DFT results

| formula | symmetry | system | functional | bulk modulus K [GPa] |
|---|---|---|---|---|
| SrPd2CdAl | I-4m2 | - | PET-OMat-S (machine-learned potential) | 67 |
| SrPbTe2 | P4/mmm | on the lattice of CaPbTe2 | PET-OMAD-S (machine-learned potential) | 53 |